PET-OMat-S (machine-learned potential) gives cubic Al<sub>4</sub>AsP<sub>3</sub> (Pm-3m) a K<sub>0</sub> of 88 GPa.